First-principles data

r²SCAN run on monoclinic Na3BS3 in C2/c finished: mean nearest-neighbor distance d_NN(S) = 1.840 angstrom
GGA-PBEsol run on monoclinic SnSi2S6 in C2 finished: mean nearest-neighbor distance d_NN(S) = 2.139 angstrom
GGA-PBE run on monoclinic La4Te3SO4 in Cm finished: mean nearest-neighbor distance d_NN(S) = 2.510 angstrom, mean nearest-neighbor distance d_NN(Te) = 2.701 angstrom
GGA-PBEsol run on monoclinic cesium potassium sulfide CsK3S6 in Cm finished: mean nearest-neighbor distance d_NN(S) = 2.095 angstrom
GGA-PBE run on Tl3AsSeS2 in Cm finished: mean nearest-neighbor distance d_NN(S) = 2.274 angstrom, mean nearest-neighbor distance d_NN(Se) = 2.449 angstrom
GGA-PBEsol run on orthorhombic CsErSe3S in Aem2 (remark: not the ground state) finished: mean nearest-neighbor distance d_NN(S) = 2.266 angstrom
GGA-PBEsol run on monoclinic Rb2N2O3S3 in Pm finished: mean nearest-neighbor distance d_NN(S) = 1.704 angstrom
GGA-PBEsol run on triclinic SnSi2S5O in P1 finished: mean nearest-neighbor distance d_NN(S) = 2.132 angstrom